ThTaN3 (space group Pnma) by r²SCAN+rVV10 → work of adhesion to Cu(001) by r2SCAN+rVV10 1.29 J/m², energy of the interface with Cu(001) by r2SCAN+rVV10 2.82 J/m², wetting ratio with Cu(001) by r2SCAN+rVV10 0.32